Computed values

At the r2SCAN meta-GGA level, potassium in place of an titanium atom in amorphous TiB2 (mean of the per-site values) (remark: not checked against measurements; a learned potential made the glass; some hops differ from the host atom's; sites were chosen for an easy hop of the host's atom) shows a binding energy to a neighbouring Ti vacancy (positive if they attract) of 0.64 eV and an activation energy of the vacancy hop relative to Ti's own (barrier difference less binding) of -1.64 eV. According to RPBE on r2SCAN geometries, Rh on Ti's site in amorphous TiSi (mean over sites) (remark: not checked against measurements; a learned potential made the glass; some hops don't start from their lowest state; some hops differ from the host atom's; sites were chosen for an easy hop of the host's atom) has a binding energy to a neighbouring Ti vacancy (positive if they attract) of -0.30 eV and an activation energy of the vacancy hop relative to Ti's own (barrier difference less binding) of 0.09 eV. At the RPBE on r2SCAN geometries level, indium in place of an titanium atom in amorphous Ru50Ti50 (mean of the per-site values) (remark: not checked against measurements; a learned potential made the glass; only 1 site gave a value; sites were chosen for an easy hop of the host's atom) shows a binding energy to a neighbouring Ti vacancy (positive if they attract) of 0.05 eV and a barrier to hop into a neighbouring Ti vacancy of 0.99 eV.